[unimolecular rate theory on PBE0-D3(BJ)] gaseous NHCHCHNH, 10 Pa in 100 Pa of N2 (remark: the same calculation in ωB97M-V missed its lab check on main-group rates; faster routes may be missing): log10 of an upper bound on the total one-step unimolecular decomposition rate in s⁻¹ (100 °C) = -34.3, log10 of an upper bound on the total one-step unimolecular decomposition rate in s⁻¹ (200 °C) = -23.3, log10 of an upper bound on the total one-step unimolecular decomposition rate in s⁻¹ (300 °C) = -16.2, log10 of an upper bound on the total one-step unimolecular decomposition rate in s⁻¹ (400 °C) = -11.3, temperature at which an upper bound on the total one-step unimolecular decomposition rate reaches 0.01 s⁻¹ = 760 °C
[unimolecular rate theory on ωB97M-V//PBE0-D3(BJ)] gaseous Mo(PhMe)2, 10 Pa in 100 Pa of N2 (remark: this method missed its lab check on main-group rates; unsure, as CCSD(T) disagrees): log10 of an upper bound on the total one-step unimolecular decomposition rate in s⁻¹ (100 °C) = -26.6, log10 of an upper bound on the total one-step unimolecular decomposition rate in s⁻¹ (200 °C) = -16.6, log10 of an upper bound on the total one-step unimolecular decomposition rate in s⁻¹ (300 °C) = -10.2, log10 of an upper bound on the total one-step unimolecular decomposition rate in s⁻¹ (400 °C) = -5.6, temperature at which an upper bound on the total one-step unimolecular decomposition rate reaches 0.01 s⁻¹ = 510 °C
[unimolecular rate theory on PBE0-D3(BJ)] gaseous CH3C(CH3)NH, 10 Pa in 100 Pa of N2 (remark: the same calculation in ωB97M-V missed its lab check on main-group rates; faster routes may be missing): log10 of an upper bound on the total one-step unimolecular decomposition rate in s⁻¹ (100 °C) = -32.0, log10 of an upper bound on the total one-step unimolecular decomposition rate in s⁻¹ (200 °C) = -21.2, log10 of an upper bound on the total one-step unimolecular decomposition rate in s⁻¹ (300 °C) = -14.2, log10 of an upper bound on the total one-step unimolecular decomposition rate in s⁻¹ (400 °C) = -9.3, temperature at which an upper bound on the total one-step unimolecular decomposition rate reaches 0.01 s⁻¹ = 645 °C
[unimolecular rate theory on ωB97M(2)//PBE0-D3(BJ)] gaseous MoF5, 10 Pa in 100 Pa of N2 (remark: the same calculation in ωB97M-V missed its lab check on main-group rates; faster routes may be missing): log10 of an upper bound on the total one-step unimolecular decomposition rate in s⁻¹ (100 °C) = -40.9, log10 of an upper bound on the total one-step unimolecular decomposition rate in s⁻¹ (200 °C) = -26.7, log10 of an upper bound on the total one-step unimolecular decomposition rate in s⁻¹ (300 °C) = -18.9, log10 of an upper bound on the total one-step unimolecular decomposition rate in s⁻¹ (400 °C) = -13.6